LC-ωPBE-D3(BJ)/SMD//B3LYP-D4 run on aqueous cleavage of the Si-O bond of SiF-O at a corner of the cage Si4O6, whose other corners bear H (a cluster model of SiO2) by HF with H3O⁺, microsolvated by 3 additional H2O, c(preassociated etchant) = 1 mol/L, associative path (remark: this method missed its lab check; the change with temperature is unreliable) finished: log10 of the Eyring rate per bond in s⁻¹ (80 °C, 1 mol/L of preassociated etchant) = 3.9
LC-ωPBE-D3(BJ)/SMD//B3LYP-D4 run on reaction Si(OH)₃-OZr(OH)₃ + HF (aqueous Si–O cleavage, Zr silicate cluster model), associative attack at 1 molar etchant, with 3 more water molecules included explicitly (remark: this method missed its lab check; the change with temperature is unreliable; the metal has fewer neighbors than in many solids, so may react far more easily than its film; the metal may hold too few waters; forms with a further bridge, which can be much lower, were left out) finished: log10 of the Eyring rate per bond in s⁻¹ (80 °C, 1 mol/L of etchant) = 2.7
LC-ωPBE-D3(BJ)/SMD//B3LYP-D4 run on H₃O⁺-assisted Si–O scission of Si(NHSiH₃)₂(OH)-OSiH₃ (SiON cluster model) by HF in water, microsolvated by 3 additional H2O, c(preassociated etchant) = 1 mol/L, associative path (remark: this method missed its lab check; the change with temperature is unreliable) finished: log10 of the Eyring rate per bond in s⁻¹ (80 °C, 1 mol/L of preassociated etchant) = 5.8
r²SCAN-D4/SMD//B3LYP-D4 run on H₃O⁺-mediated Si–O bond hydrolysis in Si(OSiH₃)(OH)₂–OSiH₃ (SiO₂ cluster model) in aqueous solution, associative attack at 1 molar etchant, with 3 more water molecules included explicitly (remark: this method missed its lab check; the change with temperature is unreliable; probably too high, as the hydronium must stay beside the bond) finished: log10 of the Eyring rate per bond in s⁻¹ (80 °C, 1 mol/L of etchant) = -1.1, log10 of the Eyring rate per bond in s⁻¹ (160 °C, 1 mol/L of etchant) = -0.5
ωB97M-V/C-PCM//B3LYP-D4 run on the aqueous cleavage of the Si-Cl bond of Si(SiH3)3-Cl (a cluster model of silicon after a halogen's etch) by water (helped by NH3), 3 further explicit waters, etchant at 1 mol/L, associative path (remark: this method missed its lab check; the change with temperature is unreliable; rough, as its top isn't a saddle) finished: log10 of the Eyring rate per bond in s⁻¹ (80 °C, 1 mol/L of etchant) = 6.3
PBE0-D3(BJ)/SMD//B3LYP-D4 run on F⁻-induced Si–N bond scission in Si(OH)₃-NHSi(OH)₃ (a cluster representing silicon nitride) in water, associative attack at 1 molar etchant, with 3 more water molecules included explicitly (remark: this method missed its lab check; the change with temperature is unreliable; ωB97M-V's Si-N barriers are far below those from measured etch rates) finished: log10 of the Eyring rate per bond in s⁻¹ (80 °C, 1 mol/L of etchant) = 4.1
LC-ωPBE-D3(BJ)/SMD//B3LYP-D4 run on the aqueous cleavage of the Si-Si bond of SiH2(OH)-Si(OH)3 (a cluster model of silicon) by water, 3 further explicit waters, in pure water, associative path (remark: this method missed its lab check; the change with temperature is unreliable) finished: log10 of the Eyring rate per bond in s⁻¹ (80 °C, in pure water) = -7.4, log10 of the Eyring rate per bond in s⁻¹ (160 °C, in pure water) = -5.4
ωB97M-V/C-PCM//B3LYP-D4 run on the aqueous cleavage of the Si-O bond of Si(OH)3-OHf(OH)3 (a cluster model of a silicate of Hf) by acid hydrolysis with H3O⁺, 3 further explicit waters, etchant at 1 mol/L, associative path (remark: this method missed its lab check; the change with temperature is unreliable; the metal has fewer neighbors than in many solids, so may react far more easily than its film; the metal may hold too few waters; forms with a further bridge, which can be much lower, were left out) finished: log10 of the Eyring rate per bond in s⁻¹ (80 °C, 1 mol/L of etchant) = 1.5, log10 of the Eyring rate per bond in s⁻¹ (160 °C, 1 mol/L of etchant) = 3.5
PBE0-D3(BJ)/SMD//B3LYP-D4 run on the aqueous cleavage of the In-N bond of In(OH)F(H2O)-NHIn(OH)2(H2O) (a cluster model of InN) by acid hydrolysis with H3O⁺, 3 further explicit waters, etchant at 1 mol/L, hydrolysis (remark: this method missed its lab check; the change with temperature is unreliable; the metal has fewer neighbors than in many solids, so may react far more easily than its film; the metal may hold too few waters; ωB97M-V's barriers on metals are below measured ones; forms with a further bridge, which can be much lower, were left out) finished: log10 of the Eyring rate per bond in s⁻¹ (80 °C, 1 mol/L of etchant) = 2.6, log10 of the Eyring rate per bond in s⁻¹ (160 °C, 1 mol/L of etchant) = 4.4
LC-ωPBE-D3(BJ)/SMD//B3LYP-D4 run on Si-N bond breaking by H2O (H₃PO₄-assisted, aqueous, Si3N4 cluster model Si(NH₂)₃-NHSi(OH)₃), associative attack at 1 molar etchant, with 3 more water molecules included explicitly (remark: this method missed its lab check; the change with temperature is unreliable; probably overstates the barrier, as another protonated group would leave first; another path, with a much lower barrier, may be taken instead; ωB97M-V's Si-N barriers are far below those from measured etch rates) finished: log10 of the Eyring rate per bond in s⁻¹ (80 °C, 1 mol/L of etchant) = -1.7, log10 of the Eyring rate per bond in s⁻¹ (160 °C, 1 mol/L of etchant) = 1.3
LC-ωPBE-D3(BJ)/SMD//B3LYP-D4 run on the aqueous cleavage of the Si-Ge bond of Si(OSiH3)2(GeH3)-GeH3 (a cluster model of SiGe under its native oxide) by HF, 3 further explicit waters, etchant at 1 mol/L, associative path (remark: this method missed its lab check; the change with temperature is unreliable; ωB97M-V's barriers for Ge and SiGe are far above those from measured etch rates) finished: log10 of the Eyring rate per bond in s⁻¹ (80 °C, 1 mol/L of etchant) = -0.1
LC-ωPBE-D3(BJ)/SMD//B3LYP-D4 run on breaking of the germanium-germanium bond in GeH(GeH₃)F-GeH₃ (a molecular model of germanium) by the HF₂⁻ ion in water, associative attack at 1 molar etchant, with 3 more water molecules included explicitly (remark: this method missed its lab check; the change with temperature is unreliable; ωB97M-V's barriers for Ge and SiGe are far above those from measured etch rates) finished: log10 of the Eyring rate per bond in s⁻¹ (80 °C, 1 mol/L of etchant) = -11.5
PBE0-D3(BJ)/SMD//B3LYP-D4 run on H₃PO₄ attack on Ge(OH)₃-Cl with Ge–Cl cleavage in water, associative attack at 1 molar etchant, with 3 more water molecules included explicitly (remark: this method missed its lab check; the change with temperature is unreliable) finished: log10 of the Eyring rate per bond in s⁻¹ (80 °C, 1 mol/L of etchant) = 7.5, log10 of the Eyring rate per bond in s⁻¹ (160 °C, 1 mol/L of etchant) = 6.5
LC-ωPBE-D3(BJ)/SMD//B3LYP-D4 run on the aqueous cleavage of the Al-N bond of [Al(OH)3-NH2]⁻ (a cluster model of AlN in an alkali) by water, 3 further explicit waters, in pure water, hydrolysis (remark: this method missed its lab check; the change with temperature is unreliable; the metal has fewer neighbors than in many solids, so may react far more easily than its film; the metal may hold too few waters; ωB97M-V's barriers on metals are below measured ones) finished: log10 of the Eyring rate per bond in s⁻¹ (80 °C, in pure water) = 11.8, log10 of the Eyring rate per bond in s⁻¹ (160 °C, in pure water) = 12.3
ωB97M-V/C-PCM//B3LYP-D4 run on H₂SO₄-assisted hydrolysis of the Si–O bond in Si(CH₃)(OH)₂-OSiH₃ (a low-k organosilicate cluster model) in aqueous solution, microsolvated by 3 additional H2O, c(preassociated etchant) = 1 mol/L, associative path (remark: this method missed its lab check; the change with temperature is unreliable) finished: log10 of the Eyring rate per bond in s⁻¹ (80 °C, 1 mol/L of preassociated etchant) = 0.5, log10 of the Eyring rate per bond in s⁻¹ (160 °C, 1 mol/L of preassociated etchant) = 1.0
DLPNO-CCSD(T)/CBS//B3LYP-D4 plus ωB97M-V/SMD solvation run on Si–Si bond cleavage in the silicon cluster model Si(SiH₃)F₂-SiH₃ by HF and H₃O⁺ in aqueous solution, microsolvated by 3 additional H2O, c(preassociated etchant) = 1 mol/L, associative path (remark: this method missed its lab check; the change with temperature is unreliable) finished: log10 of the Eyring rate per bond in s⁻¹ (80 °C, 1 mol/L of preassociated etchant) = -6.3